Calculated properties

La2Zn2In in No. 127
functional: r²SCAN
La 5d contribution to N(EF) in states per eV per La atom: 1.21
La 4f contribution to N(EF) in states per eV per La atom: 0.11
Zn 3d contribution to N(EF) in states per eV per Zn atom: 0.014
In 5s contribution to N(EF) in states per eV per In atom: 0.033
In 5p contribution to N(EF) in states per eV per In atom: 0.60

YbSn in No. 123
functional: r²SCAN
Yb 5d contribution to N(EF) in states per eV per Yb atom: 0.28
Yb 4f contribution to N(EF) in states per eV per Yb atom: 0.49
Sn 5s contribution to N(EF) in states per eV per Sn atom: 0.065
Sn 5p contribution to N(EF) in states per eV per Sn atom: 0.33

Ca3Ir2Ga3 in Pnma
functional: r²SCAN
Ca 3d contribution to N(EF) in states per eV per Ca atom: 0.32
Ir 5d contribution to N(EF) in states per eV per Ir atom: 0.41
Ga 4s contribution to N(EF) in states per eV per Ga atom: 0.030
Ga 4p contribution to N(EF) in states per eV per Ga atom: 0.46

Ru2GaGe in No. 123
functional: r²SCAN
Ru 4d contribution to N(EF) in states per eV per Ru atom: 0.75
Ga 4s contribution to N(EF) in states per eV per Ga atom: 0.042
Ga 4p contribution to N(EF) in states per eV per Ga atom: 0.093
Ge 4s contribution to N(EF) in states per eV per Ge atom: 0.038
Ge 4p contribution to N(EF) in states per eV per Ge atom: 0.10

V2Mo4Ga3C3 in C2/c
functional: r²SCAN
V 3d contribution to N(EF) in states per eV per V atom: 1.19
Mo 4d contribution to N(EF) in states per eV per Mo atom: 1.00
Ga 4s contribution to N(EF) in states per eV per Ga atom: 0.041
Ga 4p contribution to N(EF) in states per eV per Ga atom: 0.14
C 2p contribution to N(EF) in states per eV per C atom: 0.070

Ca2Pt3Si5 in Ibam
functional: r²SCAN
Ca 3d contribution to N(EF) in states per eV per Ca atom: 0.22
Pt 5d contribution to N(EF) in states per eV per Pt atom: 0.17
Si 3p contribution to N(EF) in states per eV per Si atom: 0.25

Pd7GaP2Te2 in No. 139
functional: r²SCAN
Pd 4d contribution to N(EF) in states per eV per Pd atom: 0.13
Ga 4s contribution to N(EF) in states per eV per Ga atom: 0.063
Ga 4p contribution to N(EF) in states per eV per Ga atom: 0.20
P 3p contribution to N(EF) in states per eV per P atom: 0.29
Te 5s contribution to N(EF) in states per eV per Te atom: 0.022
Te 5p contribution to N(EF) in states per eV per Te atom: 0.54

Ac4SbBr5 in No. 12
functional: r2SCAN+rVV10
Ac 6d contribution to N(EF) in states per eV per Ac atom: 0.56
Ac 5f contribution to N(EF) in states per eV per Ac atom: 0.062
Sb 5s contribution to N(EF) in states per eV per Sb atom: 0.008
Sb 5p contribution to N(EF) in states per eV per Sb atom: 0.027
Br 4p contribution to N(EF) in states per eV per Br atom: 0.034

Co2NiAl9 in No. 71
functional: r²SCAN
Co 3d contribution to N(EF) in states per eV per Co atom: 0.51
Ni 3d contribution to N(EF) in states per eV per Ni atom: 0.28
Al 3p contribution to N(EF) in states per eV per Al atom: 0.18

Co3Ga in Immm
functional: r²SCAN
Co 3d contribution to N(EF) in states per eV per Co atom: 0.66
Ga 4s contribution to N(EF) in states per eV per Ga atom: 0.043
Ga 4p contribution to N(EF) in states per eV per Ga atom: 0.21

double perovskite Ba2ZnOsO6
functional: r²SCAN
Ba 5d contribution to N(EF) in states per eV per Ba atom: 0.094
Zn 3d contribution to N(EF) in states per eV per Zn atom: 0.012
Os 5d contribution to N(EF) in states per eV per Os atom: 2.36
O 2p contribution to N(EF) in states per eV per O atom: 0.45

Ti5Ta2Nb5 in C2/m
functional: r²SCAN
Ti 3d contribution to N(EF) in states per eV per Ti atom: 1.29
Ta 5d contribution to N(EF) in states per eV per Ta atom: 0.97
Nb 4d contribution to N(EF) in states per eV per Nb atom: 1.03

Y4IrTeSe2 in No. 10
functional: r2SCAN+rVV10
Y 4d contribution to N(EF) in states per eV per Y atom: 0.69
Ir 5d contribution to N(EF) in states per eV per Ir atom: 0.17
Te 5s contribution to N(EF) in states per eV per Te atom: 0.007
Te 5p contribution to N(EF) in states per eV per Te atom: 0.075
Se 4p contribution to N(EF) in states per eV per Se atom: 0.067

Ag2Nb3TeS6 in Amm2
functional: r²SCAN
Ag 4d contribution to N(EF) in states per eV per Ag atom: 0.043
Nb 4d contribution to N(EF) in states per eV per Nb atom: 0.88
Te 5s contribution to N(EF) in states per eV per Te atom: 0.045
Te 5p contribution to N(EF) in states per eV per Te atom: 0.23
S 3p contribution to N(EF) in states per eV per S atom: 0.11

LaZnAl3 in No. 119
functional: r²SCAN
La 5d contribution to N(EF) in states per eV per La atom: 0.32
La 4f contribution to N(EF) in states per eV per La atom: 0.10
Zn 3d contribution to N(EF) in states per eV per Zn atom: 0.008
Al 3p contribution to N(EF) in states per eV per Al atom: 0.15

NbIr2Te6 in No. 12
functional: r2SCAN+rVV10
Ir 5d contribution to N(EF) in states per eV per Ir atom: 0.39
Nb 4d contribution to N(EF) in states per eV per Nb atom: 1.07
Te 5s contribution to N(EF) in states per eV per Te atom: 0.021
Te 5p contribution to N(EF) in states per eV per Te atom: 0.34

Sr3Au4In7 in C2/m
functional: r²SCAN
Sr 4d contribution to N(EF) in states per eV per Sr atom: 0.48
Au 5d contribution to N(EF) in states per eV per Au atom: 0.073
In 5s contribution to N(EF) in states per eV per In atom: 0.068
In 5p contribution to N(EF) in states per eV per In atom: 0.42

Ba6Sb2AsSe in No. 14
functional: r2SCAN+rVV10
Ba 5d contribution to N(EF) in states per eV per Ba atom: 0.39
Sb 5s contribution to N(EF) in states per eV per Sb atom: 0.010
Sb 5p contribution to N(EF) in states per eV per Sb atom: 0.078
As 4s contribution to N(EF) in states per eV per As atom: 0.008
As 4p contribution to N(EF) in states per eV per As atom: 0.065
Se 4p contribution to N(EF) in states per eV per Se atom: 0.035

MnFe2Pd6 in No. 12
functional: r²SCAN
Mn 3d contribution to N(EF) in states per eV per Mn atom: 0.23
Fe 3d contribution to N(EF) in states per eV per Fe atom: 0.96
Pd 4d contribution to N(EF) in states per eV per Pd atom: 0.28

Ti3NiSi3 in No. 12
functional: r²SCAN
Ti 3d contribution to N(EF) in states per eV per Ti atom: 1.00
Ni 3d contribution to N(EF) in states per eV per Ni atom: 0.47
Si 3p contribution to N(EF) in states per eV per Si atom: 0.10

Ta4CoC2 in No. 63
functional: r²SCAN
Ta 5d contribution to N(EF) in states per eV per Ta atom: 0.59
Co 3d contribution to N(EF) in states per eV per Co atom: 0.86
C 2p contribution to N(EF) in states per eV per C atom: 0.098

HfCu4Zn5 in No. 123
functional: r²SCAN
Hf 5d contribution to N(EF) in states per eV per Hf atom: 1.24
Cu 3d contribution to N(EF) in states per eV per Cu atom: 0.076
Zn 3d contribution to N(EF) in states per eV per Zn atom: 0.011

Zr2Ti in Cmcm
functional: r²SCAN
Zr 4d contribution to N(EF) in states per eV per Zr atom: 0.72
Ti 3d contribution to N(EF) in states per eV per Ti atom: 1.00

V12Ga3Ge in No. 47
functional: r²SCAN
V 3d contribution to N(EF) in states per eV per V atom: 1.27
Ga 4s contribution to N(EF) in states per eV per Ga atom: 0.019
Ga 4p contribution to N(EF) in states per eV per Ga atom: 0.25
Ge 4s contribution to N(EF) in states per eV per Ge atom: 0.016
Ge 4p contribution to N(EF) in states per eV per Ge atom: 0.18